Computed values

With r2SCAN, we obtain for a (10-13)-oriented surface of Sr<sub>2</sub>BaO<sub>3</sub> (space group P-3m1) a surface energy of 0.65 J/m2. Calculations on Sn<sub>2</sub>La<sub>4</sub>O (space group I4/mmm) with r2SCAN+rVV10 yield an elongation of the equilibrium shape of 1, a flatness of the equilibrium shape of 1.32, a share of the equilibrium shape on its main form of face of 41 %, a mean surface energy of the equilibrium shape of 0.829 J/m², a formation energy of a 5 nm particle of -1.310 eV per atom and a sphericity of the equilibrium shape of 0.92. With r2SCAN, we obtain for Pd<sub>2</sub>Te (space group Cmc2<sub>1</sub>) a magnetic moment of 0.00 μB/atom. With r2SCAN, we obtain for the (201) surface of LaPt2Al3 (space group C2/m) a surface energy of 1.35 J/m2. With r2SCAN, we obtain for a (1-11)-oriented surface of Cu<sub>2</sub>Te<sub>2</sub>Se (space group P-1) a work function of 4.87 eV. Calculations on Mo<sub>6</sub>CsTe<sub>7</sub> (space group R-3) with r2SCAN+rVV10 yield a formation energy of -0.46 eV/atom. With r2SCAN+rVV10, we obtain for Zr<sub>3</sub>N<sub>2</sub> (space group R-3c) a density of 6.97 g/cm³, an energy above competing phases of 30 meV/atom, a cohesive energy of 7.15 eV/atom and a states at Fermi level of 0.38 per eV per atom. Calculations on CaSn (space group Cmcm) with r2SCAN yield a magnetic moment of 0.00 μB/atom. With the study of a defect (r2SCAN, against HSE06's band edges), we obtain for the point defect Cd<sub>Al</sub> in ordered CuAlSe<sub>1.5</sub>S<sub>0.5</sub> (space group C2) a defect's formation energy in mid-gap, under the growth that favours it of 0.17 eV. With r2SCAN, we obtain for a (105)-oriented surface of Pd<sub>4</sub>La<sub>3</sub>Ge<sub>4</sub> (space group Immm) a surface energy of 1.11 J/m2. With RPA on RPBE's orbitals, for r2SCAN's lowest face, we obtain for AlCo<sub>2</sub>Si<sub>2</sub> (space group P-3m1) a surface energy by the RPA of 1.84 J/m². Calculations on a (010)-oriented surface of Ti<sub>5</sub>HfN<sub>5</sub> (space group C2/m) with BEEF-vdW, on RPBE's structures yield an adsorption energy of H by BEEF-vdW of -0.57 eV. With r2SCAN+rVV10, we obtain for ordered ZnTe<sub>0.25</sub>Se<sub>0.75</sub> (space group R3m) an energy of the cheapest swap of two unlike atoms of 4.47 eV. With r2SCAN, we obtain for a (100)-oriented surface of SnMg<sub>8</sub> (space group I4/mmm) a work function of 3.76 eV. With the study of adsorption in HSE06+D4 (starting from r2SCAN's structures), we obtain for a (210)-oriented surface of PaScBa<sub>2</sub>O<sub>6</sub> (space group Fm-3m) (slab: large) an adsorption energy of CO by HSE06+D4 of -1.18 eV. With r2SCAN, against HSE06's band edges, we obtain for Ti on Cu's site in Cu3PSe2S2 (space group Pmn21) a defect's donor level, below the conduction-band bottom of 0.89 eV, a defect's acceptor level, above the valence-band top of 0.69 eV and a defect's deepest level, from the nearer band edge of 0.69 eV. Calculations on interstitial Co in AlF3 (space group Cmcm) with the study of a defect (r2SCAN, against HSE06's band edges) yield a defect's formation energy in mid-gap, under the growth that favours it of 2.78 eV and an interstitial's formation energy in mid-gap, from its element of 2.78 eV. With r2SCAN, we obtain for Sc<sub>5</sub>Te<sub>6</sub> (space group C2/m) a density of 5.48 g/cm³, an energy above competing phases of 32 meV/atom, a cohesive energy of 4.47 eV/atom and a states at Fermi level of 0.60 per eV per atom. Calculations on GaMnF<sub>5</sub> (space group C2/c) with r2SCAN yield a bulk modulus of 88 GPa. With G0W0 with the Bethe-Salpeter equation (from r2SCAN), we obtain for rock-salt CaSe (space group Fm-3m) an energy of the lowest direct exciton by G0W0 and the Bethe-Salpeter equation of 4.77 eV and a calculated binding energy of the exciton that the optical gap counts of 0.26 eV. Calculations on BiSrO<sub>3</sub> (space group P2<sub>1</sub>/c) with r2SCANh yield a formation energy of -1.96 eV/atom. Calculations on MgLa<sub>6</sub>Si<sub>2</sub> (space group Immm) with r2SCAN yield a density of 5.25 g/cm³, an energy above competing phases of 27 meV/atom, a cohesive energy of 4.25 eV/atom and a states at Fermi level of 0.81 per eV per atom. With r2SCAN+rVV10, we obtain for PtTaTe<sub>5</sub> (space group Cmcm) a density of 8.52 g/cm³, an energy above competing phases of -9 meV/atom, a cohesive energy of 4.24 eV/atom and a states at Fermi level of 0.20 per eV per atom. With PBE0, we obtain for PdMgF<sub>6</sub> (space group R-3) a formation energy of -2.24 eV/atom. With r2SCAN, we obtain for Pb<sub>8</sub>Te (space group I4/mmm) a formation energy of -0.01 eV/atom. Calculations on Ga<sub>4</sub>Mg<sub>7</sub>Sm<sub>3</sub> (space group C2/m) with r2SCAN yield a bulk modulus of 56 GPa. With the study of a defect (r2SCAN, against HSE06's band edges), we obtain for the point defect Au<sub>i</sub> in BiLa<sub>3</sub>O<sub>6</sub> (space group R-3) a defect's formation energy in mid-gap, under the growth that favours it of 2.56 eV and a mid-gap cost of interstitial Au from its element of 2.56 eV. Calculations on In<sub>23</sub>Se<sub>28</sub> (space group Cm) with r2SCAN+rVV10 yield a calculated band gap of 0.00 eV. Calculations on In<sub>2</sub>Mg<sub>3</sub>Se<sub>6</sub> (space group R3) with r2SCAN+rVV10 yield a volume of 27.7 Å³/atom. Calculations on a (0001)-oriented surface of apatite-type Pb<sub>5</sub>P<sub>3</sub>O<sub>12</sub>F with r2SCAN yield an adsorption energy of whole H2 in r2SCAN of -0.05 eV. Calculations on pyrochlore Y2Ti2O7 (space group Fd-3m) with HSE06 yield a least vertical distance from the electrons' band to the next, near its edge, in HSE06, up to 5 eV of 0.00 eV. With r2SCAN, we obtain for PdCa<sub>7</sub>Sr<sub>24</sub>O<sub>32</sub> (space group R3m) a formation energy of -2.90 eV/atom.